First-principles data

CoMg2Sr3O6 [C2, monoclinic]
functional: HSE06 hybrid DFT
calculated E_g: 3.07 eV